Calculated properties

Crystal; System; Theory; q_ads (Bader, net) [e]; Work function shift upon adsorption [eV]
CHF3 adsorbed on the bare (0001) facet of Ru; not dissociated, surface concentration 0.99E14 cm-2; r2SCAN+rVV10; -0.06; -0.05